crystal; method; remark; result
P on Se's site in free-standing monolayer PdSe2 (pentagonal); HSE06; "a hybrid suits the metal reservoir poorly; a lower bound, as the guest's own compounds aren't counted; not checked against measurements"; "E_f(q=0) under Se-rich conditions with black P as the P reference 0.69 eV; E_f(q=0) under Pd-rich conditions with black P as the P reference 0.04 eV"
an adatom of Mo on free-standing monolayer 2H-WS2; rev-vdW-DF2; "the same atoms are lower as another defect; not checked against measurements"; formation energy for charge state q = 0, with μ_Mo from body-centered cubic Mo 5.74 eV
single N-for-S substitution in a freestanding 2H-MoS2 monolayer strained in plane to ε_xx = ε_yy = +2%; rev-vdW-DF2; "a lower bound, as the guest's own compounds aren't counted; not checked against measurements"; "E_form of the neutral defect, Mo-rich, N reference: N2 gas 0.62 eV; E_form of the neutral defect, S-rich, N reference: N2 gas 1.94 eV"
single Re-for-W substitution in a freestanding 2H-WSe2 monolayer strained in plane to ε_xx = ε_yy = +2%; HSE06; "a hybrid suits the metal reservoir poorly; a lower bound, as the guest's own compounds aren't counted; not checked against measurements"; "defect formation energy in the neutral charge state, W-rich limit, hcp Re reference 1.44 eV; defect formation energy in the neutral charge state, Se-rich limit, hcp Re reference -0.47 eV"